First-principles data

Within WC, Pb$_{6}$S$_{3}$SeTe$_{2}$ (space group #12) (remark: doubtful) is found to have an electron band mass of 0.14 m_e.
NbPdGe (space group #187) was studied in r2SCAN meta-GGA, where its D(E) averaged from about 0.2 eV below to about 0.2 eV above E$_{F}$ equals 0.695 states/eV per atom, its directionally averaged bare plasma frequency equals 4.223 eV, its basal-plane Drude plasma energy ħω_p equals 4.036 eV, its intraband plasma frequency ω$_{p}$ (E ∥ c) equals 4.573 eV, its direction-averaged ρλ equals 11.48 10⁻¹⁶ Ω m² and its ρλ perpendicular to the c-axis equals 12.76 10⁻¹⁶ Ω m².
LiScAlBiO$_{6}$ (space group #146) (uniaxially strained by -3% along [1$\bar{1}$00]) was studied in r2SCAN meta-GGA, where its elastic strain energy equals 6.241 meV/atom and its uniaxial stress (tension positive) equals -6.133 GPa.
Y2TiNbSi2 (space group P-4m2) was studied in optB88-vdW, where its volume per atom equals 20.6 Å3/atom.
Within GGA-PBEsol, InB$_{5}$P$_{6}$ (space group #146) is found to have a hole effective mass (harmonic mean over directions) of 0.354 m_e, a polycrystalline shear modulus in the Voigt-Reuss-Hill approximation of 107.4 GPa, an E$_{Hill}$ of 255.4 GPa, a C11 of 295.8 GPa and a C12 of 75.53 GPa.
Within r2SCAN+D3(BJ), As₂OSeS (space group #1) (remark: without LO-TO splitting) is found to have a maximum zone-center phonon frequency (no LO-TO splitting) of 738 cm⁻¹.
Within PET-OMAD-S (machine-learned potential), CaIrRuGe$_{2}$ (space group #119) is found to have a volume per atom of 17.7 Å3/atom.
AgBi$_{3}$O$_{6}$ (space group #10) was studied in r2SCAN-L, where its volume per atom equals 15.4 Å3/atom.